First-principles data

crystal  space group  system  theory  work function [eV]
YCu2Zn  Pnma  (100) surface, 6.8 Å film  HSE06  4.1
Ge3NbTa4  I4/mcm, #140  (100) surface plane, 10.1 Å slab  HISS  4.5
CN2NbZr2  I4/mmm, #139  (001) surface plane, 13.7 Å slab  PBEsol  2.5
Al3Fe4Mn  P4/mmm, #123  (110) surface plane, 4.0 Å slab  PBEsol  4.4